DFT results

HSE06 ΔSCF gives a Si atom (bonded to 3 O at 1.61 to 1.64 Å and 1 Si at 2.46 Å; 1.2 Å from the defect's centre; 5.5 Å into the amorphous SiO2 from the interface) at an O vacancy (charge 0; 4.6 Å into the amorphous SiO2 from the interface) in a stack of layer of (100)-oriented o-Hf0.5Zr0.5O2 with an amorphous SiO2 underlayer (remark: atoms' shifts narrowly missed their lab check; one small model of the interface; the alloy is an ordered stand-in; the frozen core made Si's shifts 12% too large in test molecules) a ΔBE(Si 2p) vs. the interior mean of defect-free amorphous SiO2 of -0.35 eV.
HSE06 ΔSCF predicts that a Si atom (bonded to 3 Si at 2.35 to 2.36 Å and 1 Ge at 2.38 Å; 8.7 Å into the Si0.75Ge0.25 from the interface) in a stack of nitrided SiO2 on Si0.75Ge0.25(110) strained to Si (remark: atoms' shifts narrowly missed their lab check; one small model of the interface; the frozen core made Si's shifts 12% too large in test molecules) has a Si 2p core-level shift with respect to the mean binding energy in the Si0.75Ge0.25 interior of 0.03 eV.
PBEsol ΔSCF on HSE06 geometries predicts that a Si atom (bonded to 3 O at 1.61 to 1.62 Å and 1 S at 2.10 Å; bonded to the added S; 1.7 Å into the amorphous SiO2 from the interface) at an N dangling bond (backed by two Si) with S in place of the N (charge 0; 2.1 Å into the amorphous SiO2 from the interface) in a stack of model of the nitrided Si(001)–SiO2 interface (remark: atoms' shifts narrowly missed their lab check; one small model of the interface; the frozen core made Si's shifts 12% too large in test molecules) has a defect-induced shift in the Si 2p binding energy of the same atom of 0.06 eV, an initial-state component of the Si 2p CLS vs. the same atom in the defect-free cell of 0.30 eV and a contribution of final-state screening to the silicon 2p XPS shift compared with the same atom without the defect of -0.24 eV.
HSE06 ΔSCF predicts that a Si atom (bonded to 4 C at 1.79 to 1.94 Å; 1.8 Å from the defect's centre; 1.1 Å into the 4H-SiC from the interface) at a C dangling bond (backed by three Si) (charge -1; 1.2 Å into the 4H-SiC from the interface) in a stack of heterostructure of SiO2 on 4H-SiC with (1-100) substrate orientation (remark: atoms' shifts narrowly missed their lab check; one small model of the interface; the frozen core made Si's shifts 12% too large in test molecules) has a defect-induced shift in the Si 2p binding energy of the same atom of -1.00 eV.